tetragonal Ac2Ni2O5 (space group #123) / r2SCAN+U / density 8.92 g/cm³ / energy above competing phases 87 meV/atom
zinc-blende AlP (space group #216) / a fit to the RPA's screening (on r2SCAN's bands) / inverse range of the screening 1.20 Å⁻¹
orthorhombic MoBeP (space group #62) / r2SCAN meta-GGA / bulk modulus 197 GPa
tetragonal CsFeF4 (space group #129) / r2SCAN linear response, Monte Carlo / Néel temperature by linear response 215 K [measured: Néel temperature 160 K]
orthorhombic PbBiO2I (space group #63) / HSE06 hybrid DFT / calculated least direct gap 3.28 eV
BiIrF6 (space group R-3m) / r2SCAN meta-GGA / density 8.72 g/cm³ / energy above competing phases 117 meV/atom / cohesive energy 3.79 eV/atom
tetragonal VNi6Si (space group #123) / r2SCAN meta-GGA / energy of formation -0.31 eV per atom
rhombohedral LiGeI3 (space group #160) / r2SCAN+D4 / calculated band gap 1.99 eV